Simulation summary

At the r2SCAN level, Ca2 Ge3 Pt6 (space group P$\bar{6}$2m) shows a V$_{zz}$(Ca) of 2.15 ×10²¹ V/m², a calcium electric field gradient (EFG) asymmetry parameter of 0.00, a magnitude of the Ca quadrupole coupling constant of 2.12 MHz, a frequency of the uppermost Ca NQR line of 0.454 MHz, a V$_{zz}$(Ge) of 9.08 ×10²¹ V/m² and a germanium electric field gradient (EFG) asymmetry parameter of 0.70.
According to r2SCAN, Ga2 Hf1 Pd9 (space group P4/mmm) has a V$_{zz}$(Hf) of -0.65 ×10²¹ V/m², a hafnium electric field gradient (EFG) asymmetry parameter of 0.00, a magnitude of the Hf quadrupole coupling constant of 52.9 MHz, a frequency of the uppermost Hf NQR line of 11.3 MHz, a V$_{zz}$(Ga) of 0.25 ×10²¹ V/m² and a gallium electric field gradient (EFG) asymmetry parameter of 0.00.
At the r²SCAN+U level, NaPb2PuCl8 (space group P2/m) shows a V$_{zz}$(Na) of 0.29 ×10²¹ V/m², a sodium electric field gradient (EFG) asymmetry parameter of 0.16, a magnitude of the Na quadrupole coupling constant of 0.719 MHz, a frequency of the uppermost Na NQR line of 0.361 MHz, a V$_{zz}$(Pb) of -7.44 ×10²¹ V/m² and a lead electric field gradient (EFG) asymmetry parameter of 0.41.
At the r²SCAN+rVV10 level, C$_{14}$H$_8$Ag$_2$N$_8$ (space group P$\bar{1}$) shows a V$_{zz}$(Ag) of -19.1 ×10²¹ V/m² and a silver electric field gradient (EFG) asymmetry parameter of 0.36.
According to r²SCAN+rVV10, Ba5Bi3Cl (space group I4/mcm) has a V$_{zz}$(Cl) of 0.26 ×10²¹ V/m², a chlorine electric field gradient (EFG) asymmetry parameter of 0.00, a magnitude of the Cl quadrupole coupling constant of 0.508 MHz and a frequency of the uppermost Cl NQR line of 0.254 MHz.
At the r2SCAN level, Ba1 H1 Lu1 O2 (space group P3$_2$21) shows a V$_{zz}$(H) of 0.42 ×10²¹ V/m², a hydrogen electric field gradient (EFG) asymmetry parameter of 0.12, a magnitude of the H quadrupole coupling constant of 0.029 MHz and a frequency of the uppermost H NQR line of 0.023 MHz.
At the r²SCAN+U level, Ba8FeNb6O24 (space group C2/m) shows a V$_{zz}$(Fe) of 18.6 ×10²¹ V/m² and an iron electric field gradient (EFG) asymmetry parameter of 0.21.
At the r2SCAN level, Ca1 O5 Te2 (space group P2$_1$/c) shows a V$_{zz}$(Ca) of 2.68 ×10²¹ V/m², a calcium electric field gradient (EFG) asymmetry parameter of 0.64, a magnitude of the Ca quadrupole coupling constant of 2.64 MHz and a frequency of the uppermost Ca NQR line of 0.542 MHz.
According to r²SCAN+rVV10, C$_{10}$H$_{15}$AuClOP (space group P$\bar{1}$) has a V$_{zz}$(P) of 7.84 ×10²¹ V/m², a phosphorus electric field gradient (EFG) asymmetry parameter of 0.58, a V$_{zz}$(O) of 12.3 ×10²¹ V/m², an oxygen electric field gradient (EFG) asymmetry parameter of 0.93, a magnitude of the O quadrupole coupling constant of 7.59 MHz and a frequency of the uppermost O NQR line of 2.03 MHz.
At the r2SCAN level, Li2RaP2 (space group I4/mmm) shows a V$_{zz}$(P) of 12.4 ×10²¹ V/m² and a phosphorus electric field gradient (EFG) asymmetry parameter of 0.00.
According to r2SCAN, Al2 Ga5 Mg2 (space group P$\bar{1}$) has a V$_{zz}$(Mg) of -0.26 ×10²¹ V/m², a magnesium electric field gradient (EFG) asymmetry parameter of 0.21, a magnitude of the Mg quadrupole coupling constant of 1.28 MHz, a frequency of the uppermost Mg NQR line of 0.379 MHz, a V$_{zz}$(Al) of -0.78 ×10²¹ V/m² and an aluminum electric field gradient (EFG) asymmetry parameter of 0.94.
According to r2SCAN, Ca1 O3 Zr1 (space group I4/mcm) has a V$_{zz}$(Ca) of -4.67 ×10²¹ V/m², a calcium electric field gradient (EFG) asymmetry parameter of 0.00, a magnitude of the Ca quadrupole coupling constant of 4.61 MHz, a frequency of the uppermost Ca NQR line of 0.988 MHz, a V$_{zz}$(Zr) of -2.30 ×10²¹ V/m² and a zirconium electric field gradient (EFG) asymmetry parameter of 0.00.